Y2Ti2Fe15 (R-3m); r2SCAN; resistivity times mean free path along worst axis 22.8 ×10⁻¹⁶ Ω m²; spin polarisation of current 64 %
CoNi5Ir6 (Immm); r2SCAN; mean spins with what they induce (Co) 1.9 μB
YPd2Sn2 (P4/nmm); r2SCAN; states at Fermi level with spin-orbit coupling 0.49 per eV per atom
Na2CuFeF7 (Cc); r2SCAN+U; formation energy -2.6 eV per atom
Sr3In7Ga2 (Cmmm); r2SCAN; volume 28 Å³ per atom
CaCd5Cl12 (C2/m); r2SCAN+rVV10; volume 25 Å³ per atom
Hf5Al3N (P63/mcm); r2SCAN; interband ε2 (0.5 eV) 38; interband ε2 (0.75 eV) 35; interband ε2 (1 eV) 30; interband ε2 (1.25 eV) 26; interband ε2 (1.5 eV) 26; interband ε2 (2 eV) 23
La5Co2Te (I4/mcm); r2SCAN; electrons per atom (filled shells, Te 5s) 1.6; band centre from the Fermi level (filled shells, Te 5s) -12.04 eV; electrons per atom (filled shells, Te 5p) 4.4; band centre from the Fermi level (filled shells, Te 5p) -3.93 eV
TaFe2Pd9 (P4/mmm); r2SCAN; volume 15 Å³ per atom
RbNaOsF6 (P312); r2SCAN; formation energy -2.5 eV per atom
BaEuMgBi2 (Cmc21); r2SCAN+rVV10; volume 36 Å³ per atom
YPd4Au5 (C2/m); r2SCAN; reflectance (450 nm) 50 %; reflectance (550 nm) 56 %; reflectance (633 nm) 58 %; reflectance (650 nm) 58 %